Crystal  Space group  Theory  Remark  Net magnetic moment [μB/atom]
Ca₂SbTe₄Tl  Cmmm  LDA  -  0.00
Cu₂Ga₅Nb  I4/mmm  r²SCAN  -  0.00
Ba₃CaO₁₂Ti₄  Amm2  r²SCAN  -  0.00
F₄Li₂Mn  Cmmm  r2SCAN+U  the magnetic order is undecided  0.71